r2SCAN+rVV10 run on SiMeCl3 adsorbed on bare Cu(111), coverage 1.14 per nm², intact (remark: at best metastable, as a reacted form is lower in r2SCAN+rVV10) finished: shortest adsorbate–surface Cl–Cu distance = 2.99 Å, largest Si-Cl bond length change upon adsorption = 0.014 Å, largest Si-C bond length change upon adsorption = -0.005 Å, largest C-H bond length change upon adsorption = 0.005 Å